{"formula": "Co₅Si₂B", "sg": "I4/mcm, no. 140", "case": "dilute Ag solute", "xc": "r2SCAN meta-GGA", "E_sol(Ag) [eV]": 2.48, "solution enthalpy ΔH_sol of Ag at the solid solubility limit [eV]": 2.48, "Ag solute misfit volume ΔV [Å3]": 7.7}